Simulation summary

Q: What does r2SCAN give for an In atom (bonded to 4 O; 3.42 Å from the defect) at interstitial H (charge -1; as H on metal; nearest metals In at 1.8 Å, Zn at 2.0 Å, Zn at 2.4 Å, Zn at 2.5 Å and In at 3.2 Å) in low-density amorphous structure of InGaZnO$_{4}$ at 5.24 grams per cubic centimetre (remark: such values missed their lab check, which had only other elements; a learned potential made the glass; usually not the lowest form at this charge)?
A: The ¹¹⁵In C_Q is 288 MHz and the quadrupolar asymmetry parameter η$_{Q}$ is 0.79.